Formula & Case & Functional & Remark & Segregation energy from a substitutional site in bulk Ir (negative if bound) [eV] \\
\hline
Mn at the Σ11 (113)[1-10] symmetric tilt grain boundary in fcc Ir & substituting for Ir 2.3 Å from the boundary plane, one solute atom per 0.86 nm² & r²SCAN & this method missed its lab check & 0.01 \\